DFT results

Task: estimate the vdW-DF result for LiCd₂InSe₄ (I4̄2m).
Answer: electron effective mass 0.15 mₑ

Q: What does MVS give for AgScSe₂ (P3m1)?
A: The electron effective mass is 0.94 mₑ.

Q: What does WC give for Pb₄ZnS₅ (I4)?
A: The electron effective mass is 0.26 mₑ.

Task: estimate the rSCAN result for PbZnTe₂ (R3m) (under biaxial strain of +2% in the (0001) plane).
Answer: electron effective mass 0.19 mₑ

Task: estimate the AK13 result for Ba₃ZrTi₂O₉ (Amm2) (under biaxial strain of +0.5% in the (001) plane).
Answer: electron effective mass 0.95 mₑ

Q: What does TASK give for Pb₄Zr₃O₁₀ (I4/mmm)?
A: The electron effective mass is 0.48 mₑ.

Task: estimate the TM result for CH₇N₃O₃ (P2₁/c).
Answer: electron effective mass 7.79 mₑ

Task: estimate the rVV10 result for CH6N4O4 (P21/c) (remark: doubtful).
Answer: electron effective mass 5.47 mₑ

Task: estimate the vdW-DF3-opt1 result for PbCdSe2 (P3m1).
Answer: electron effective mass 0.20 mₑ

Q: What does MS-PBEl give for Cd3Zn5Te8 (R3m)?
A: The electron effective mass is 0.08 mₑ.

Task: estimate the HSE06+D3 result for SbICl₆ (P4̄2₁m).
Answer: electron effective mass 2.40 mₑ

Task: estimate the r2SCAN result for ZnMn₂TiO₆ (R3).
Answer: electron effective mass 2.20 mₑ